Simulation summary

1. FeNi₂RuY₄ (I4/mmm, No. 139): RPA@PBEsol (remark: doubtful: it includes the strain energy of another functional's geometry) energy of mixing from Y2RuNi and Y2FeNi in the P4/mmm structure 29.88 meV/atom